TiCo6Ge6 (space group P6/mmm)
functional: PET-OMAD-S (machine-learned potential)
V/N: 12.4 Å^3/atom